First-principles data

- the reaction CH3CH(CH2)CH3* → CH3C(CH2)CH3* + H* on Al/Co-terminated CoAl(110): rev-vdW-DF2 (remark: not checked against measurements) reaction energy E_rxn, non-interacting separate adsorbates -0.64 eV
- clean Cu(111), reaction [C6H6N]* + Hf(MeCp)2Me(OMe) → Me* + [C6H6N]Hf(MeCp)2(OMe) (Hf(MeCp)2Me(OMe) = methoxo(methyl)bis(methylcyclopentadienyl)hafnium) at a full inhibitor layer of aniline (bound by aniline → C6H6N* + ½ H2; 5.4 per nm²), less one molecule per cell,, 1.48 nm² surface unit cell: optB88-vdW//r²SCAN+rVV10 (remark: not checked against measurements; a surface atom is drawn up, over an unknown barrier) energy of the adsorbed products relative to the separated reactants 0.38 eV
- reaction Ir(Me-amd)(CO)2* → Ir(CH3NC(CH3)NCH2)(CO)2* + H* on Al/Ir-terminated IrAl(110), Me-amd: N,N'-dimethylacetamidinate: r²SCAN+rVV10//rev-vdW-DF2 (remark: this method puts whole depositions too far uphill) reaction energy E_rxn, non-interacting separate adsorbates -0.20 eV
- the reaction Al(N(CH3)2)2(iPr-amd)* → Al(N(CH3)2)2* + iPr-amd* on Al-terminated θ-CuAl2(001), iPr-amd: N,N'-diisopropylacetamidinate: rev-vdW-DF2 (remark: this method puts whole depositions too far uphill) reaction energy E_rxn, non-interacting separate adsorbates -0.29 eV